First-principles data

Calculations on Ti2PdPt9 in P4/mmm with DFT-r2SCAN yield a shear modulus μ of 94.9 GPa, an E-modulus of 253 GPa, a Poisson ratio (ν) of 0.33, a mass density of 18 g/cc, an incompressibility K of 251 GPa and an elastic anisotropy index Aᵁ of 0.26.